Calculations on MoO3 (No. 63) (uniaxially strained by +0.5% along [010]) with r2SCAN+rVV10 yield a cell length a of 3.749 Å, a cell parameter along the b axis of 14.03 Å, a cell length c of 3.731 Å, a density of 4.872 g/cm³, a ⟨dNN⟩ of 1.793 Å and a shortest bond length from Mo to its first coordination sphere of 1.669 Å. In experiments on unstrained MoO3 (Pnma), the density is 4.7 g/cm³ (298 K).
With r2SCAN, we obtain for TiRuPtCu (Pmmm) (at 6 GPa) a cell length a of 3.470 Å, a cell parameter along the b axis of 3.844 Å, a cell length c of 4.032 Å, a density of 12.59 g/cm³, a ⟨dNN⟩ of 2.589 Å and a mean bond length between the Ru site and its 12 nearest neighbours of 2.678 Å.